Calculated properties

| compound | case | method | remark | initial-state Ga 1s core-level binding energy shift relative to the Ga average in the defect-free film [eV] | Ga 1s binding energy shift in the initial-state approximation, relative to the same atom without the defect [eV] |
|---|---|---|---|---|---|
| non-crystalline Ga2O3 | Ga atom (bonded to 5 O; 3.85 Å from the defect) at an O vacancy holding one H (charge +1; as H on metal; the missing O was bonded to 3 Ga; nearest metals Ga at 1.7 Å, Ga at 1.9 Å, Ga at 2.1 Å, Ga at 3.3 Å and Ga at 3.4 Å) | DFT (r2SCAN) | not checked against measurements; a learned potential made the glass; without the cell's charged background, about 0.2 eV higher per unit of positive charge; with the core hole its sign may differ | -0.23 | 0.12 |